optB86b-vdW predicts that NaLiBe$_2$P$_2$ [P$\bar{3}$m1] has a calculated direct gap E$_g$,dir of 2.076 eV.